First-principles data

parallel bilayer of MoSi2N4 sliding from AbBcBbA BcCaCcB to AbBcBbA CaAbAaC stacking, +4% equibiaxial strain, bottom-up stacking notation, uppercase anions by rev-vdW-DF2 (remark: not checked against measurements) -> energy of a shear domain wall (Frenkel-Kontorova model) 1.650 eV/nm, energy of a tensile domain wall (Frenkel-Kontorova model) 2.633 eV/nm, width of a tensile domain wall (Frenkel-Kontorova model) 9.89 nm